DFT results

Task: estimate the r2SCAN result for HfInYS₄ (Cmcm).
Answer: density 4.75 g/cm³, energy above competing phases 95 meV/atom and cohesive energy 5.17 eV/atom

Q: What does r2SCAN give for Pt₂NiV (P4/mmm)?
A: The computed band gap is 0.00 eV.

Task: estimate the r2SCAN result for Cu₆Ge(112̄3) (R3̄m).
Answer: work function 4.67 eV

Task: estimate the r2SCAN result for Sn₄PtIr₃ (Pmna).
Answer: volume 19.6 Å³/atom

Task: estimate the r2SCAN+U result for V₂AgO₆ (Pbcn).
Answer: net magnetic moment 0.00 μB/atom

Task: estimate the an optimally tuned hybrid (PBE-based) result for sulvanite-type VCu₃Te₄.
Answer: tuned share of exact exchange at short range 13.7 % and spread of the Wannier function that it's tuned on 3.26 Å²

Q: What does an estimate of Ce³⁺'s light (r2SCAN+U ΔSCF and a learned potential's force constants, scaled to measurement) give for calcium ferrite-type CaAl2O4 (Pnma)?
A: The estimated energy of Ce³⁺'s 5d-4f emission is 2.29 eV.

Q: What does HSE06 give for Ti₂Bi₂TlNaO₈ (P2₁)?
A: The computed least direct gap is 3.23 eV.